{"compound": "a-InGaZnO4 (low density, 5.24 g/cc)", "system": "Ga atom (bonded to 4 O at 1.82 to 1.89 Å) (the higher in coupling of 2 such), quenched structure 4, no defects", "method": "LAK on r2SCAN geometries", "remark": "such values missed their lab check; a learned potential made the glass", "nuclear quadrupole coupling constant C_Q of ⁷¹Ga [MHz]": 14.0}